Crystal; Space group; Case; Theory; Calculated smallest direct gap [eV]
tin cadmium oxide SnCdO2; #99; with the lattice vectors of SnZnO2; PBE+D3; 0.916